Computed values

Cs2AuBr5 (I4mm)
functional: r2SCAN+rVV10
calculated least direct gap: 1.22 eV
calculated band gap with spin-orbit coupling: 0.95 eV

InTa3(PO4)6 (Pc)
functional: r²SCAN
calculated least direct gap: 4.36 eV
calculated band gap with spin-orbit coupling: 4.22 eV

C22H17N (C2, monoclinic)
functional: HSE06
calculated least direct gap: 3.61 eV
calculated band gap with spin-orbit coupling: 3.60 eV

SrGe7P12 (R-3, rhombohedral)
functional: r²SCAN
calculated least direct gap: 1.36 eV

Cu2Mn2O7 (Fdd2, orthorhombic)
functional: HSE06
calculated least direct gap: 2.48 eV

Ge(SO4)2 (C2/m, monoclinic)
functional: HSE06
calculated least direct gap: 5.84 eV
calculated band gap with spin-orbit coupling: 5.74 eV

Cu5Zn4Te3O18 (C2/c)
functional: r2SCAN+U
calculated least direct gap: 1.79 eV
calculated band gap with spin-orbit coupling: 1.73 eV

Li3U3VSe8 (R-3m, rhombohedral)
functional: HSE06
calculated least direct gap: 0.81 eV